First-principles data

- ordered LaGa0.8Al0.2 [P4/mmm]: hybrid DFT (HSE06) calculated band gap 0.00 eV
- Y2GaSi2, (100) film, about 8 Å thick (on the ordered crystal's own axes), with Lu for the outermost Y: DFT (r2SCAN) density of states within about 0.2 eV of the Fermi energy 0.427 states/eV per atom